First-principles data

Crystal  Symmetry  Theory  Result
hcp silver  -  DFT-r2SCAN  resistivity times mean free path along worst axis 8.72 ×10⁻¹⁶ Ω m²
La7PS5  Cmcm  r2SCAN+rVV10  resistivity times mean free path along worst axis 51.7 ×10⁻¹⁶ Ω m²
Y2IrTe  R3m  r2SCAN+rVV10  resistivity times mean free path along worst axis 32.4 ×10⁻¹⁶ Ω m²
Zn3Ca  Pnma  DFT-r2SCAN  resistivity times mean free path along worst axis 17.1 ×10⁻¹⁶ Ω m²
FeZrP  Pnma  DFT-r2SCAN  resistivity times mean free path along worst axis 37.8 ×10⁻¹⁶ Ω m²
Ba3Zn2Sb4  C2/m  r2SCAN+rVV10  resistivity times mean free path along worst axis 191 ×10⁻¹⁶ Ω m²
Ga3PtCa2  Cm  DFT-r2SCAN  resistivity times mean free path along worst axis 35.3 ×10⁻¹⁶ Ω m²
YZrP  I4/mmm  DFT-r2SCAN  resistivity times mean free path along worst axis 31.8 ×10⁻¹⁶ Ω m²; spin polarisation of current 7 %
PtRh3Y2  R-3m  DFT-r2SCAN  resistivity times mean free path along worst axis 15.5 ×10⁻¹⁶ Ω m²
GaCu2LaSi  P4/nmm  DFT-r2SCAN  resistivity times mean free path along worst axis 17.9 ×10⁻¹⁶ Ω m²
La4SiTe3  P2/c  r2SCAN+rVV10  resistivity times mean free path along worst axis 37.6 ×10⁻¹⁶ Ω m²
GaCu2S3  Cc  DFT-r2SCAN  resistivity times mean free path along worst axis 32.6 ×10⁻¹⁶ Ω m²